Within fully quasi-harmonic phonons in HSE06+D3 (with r2SCAN's k-mesh correction), Ta3Te2 (I4/mmm) is found to have an average linear thermal expansion coefficient at 300 K (HSE06, full QHA) of 8.4 10⁻⁶/K.
lithium aluminum telluride (I4̄2d, No. 122) was studied in fully quasi-harmonic phonons in HSE06 (with r2SCAN's k-mesh correction), where its average linear thermal expansion coefficient at 300 K (HSE06, full QHA) equals 11.8 10⁻⁶/K.
Measurements on ZnF2 (P42/mnm) find a linear thermal expansion coefficient of 9.8 10⁻⁶/K. alpha-PbO2-type zinc fluoride was studied in fully quasi-harmonic phonons in HSE06 (with r2SCAN's k-mesh correction), where its average linear thermal expansion coefficient at 300 K (HSE06, full QHA) equals 12.0 10⁻⁶/K.
Within fully quasi-harmonic phonons in HSE06 (with r2SCAN's k-mesh correction), TiMoB₂ (Amm2, No. 38) is found to have an average linear thermal expansion coefficient at 300 K (HSE06, full QHA) of 4.9 10⁻⁶/K.